Simulation summary

Ti3C2 (P-3m1)
functional: rev-vdW-DF2
formation energy: -0.84 eV/atom

tetragonal BrCs2INa2O (I4mm, no. 107)
functional: DFT-LDA
remark: doubtful: it includes the strain energy of another functional's geometry
formation energy: -1.61 eV/atom

monoclinic Hf2S3Se (Pm, no. 6), -1.5% equibiaxial strain in (100)
functional: rVV10
energy relative to the unstrained cell: 5.184 meV/atom
mean in-plane stress, positive in tension: -2.407 GPa

trigonal Ag2Bi2LaSr (P-3m1, no. 164)
functional: LDA (VWN)
calculated band gap: 0.00 eV

Rb2SeBr4 (I4/mmm)
functional: DFT (PBEsol)
remark: doubtful
hole mass (harmonic mean over directions): 4.591 m_e

Au2Ag3 (C2/m)
functional: RPA@r2SCAN
formation energy: -0.05 eV/atom

ScNiPdIn (F-43m)
functional: MACE-MPA-0 (machine-learned potential)
lowest optical phonon at the zone centre (negative if imaginary): 95.33 cm⁻¹

monoclinic GeSi3Zr4 (Pm, no. 6)
functional: r2SCAN meta-GGA
volume: 17.9 Å³/atom

rhombohedral Ga3O7V (R3m, no. 160)
functional: HSE06+BSE
binding energy of the lowest direct exciton: 1.633 eV
energy of the lowest bright exciton: 3.767 eV
refractive index at 589 nm with excitons: 2.051

orthorhombic CS2Sc4 (Cmmm, no. 65)
functional: SevenNet-l3i5 (machine-learned potential)
volume: 18.6 Å³/atom

LaAgCuAl3 (P-6m2)
functional: PET-MAD-S 1.6 (machine-learned potential)
volume: 18.7 Å³/atom

hexagonal In2IrMg4Pd (P-6m2, no. 187)
functional: DFT-LDA
density of states within about 0.2 eV of the Fermi level: 0.497 states/eV per atom

orthorhombic Mo2PtTa (Ama2, no. 40)
functional: EAM (force field)
volume: 16.6 Å³/atom

tetragonal CaLa2Zn3 (P4/mmm, no. 123)
functional: BEEF-vdW
volume: 26.8 Å³/atom

orthorhombic Hg2Mg3S2Te3 (Imm2, no. 44)
functional: DFT (PBEsol)
bulk modulus: 44 GPa

hexagonal CCsFO3Sr (P-6m2, no. 187)
functional: r2SCAN+D4
calculated smallest direct gap: 4.919 eV

tetragonal SnTe4Zn3 (I-42m, no. 121)
functional: HSE06 hybrid DFT
lattice constant a: 6.432 Å
lattice constant c: 12.70 Å
density: 5.214 g/cm³
mean distance to the nearest neighbour: 2.727 Å

monoclinic Hg2SSeTe2Zn2 (Pm, no. 6)
functional: HSE06 hybrid DFT
formation energy: -0.47 eV/atom

K2AgIrCl6 (P-3m1), +1% uniaxial strain along [1-100]
functional: Hartree-Fock
volume: 34.0 Å³/atom

monoclinic CGe2Si6Sn (Cm, no. 8)
functional: r2SCAN meta-GGA
formation energy: 0.19 eV/atom

Mg4S2SeTe (Amm2)
functional: r2SCAN+rVV10
formation energy: -1.43 eV/atom

tetragonal AgBSe2 (I-42d, no. 122)
functional: PET-OMAD-S (machine-learned potential)
remark: without LO-TO splitting
highest zone-center phonon: 572 cm-1

rhombohedral AuBiTe2 (R-3m, no. 166)
functional: HSE12
volume: 28.4 Å³/atom

rhombohedral AuBrRb2 (R3m, no. 160)
functional: r2SCAN meta-GGA
hole mass (harmonic mean over directions): 3.050 m_e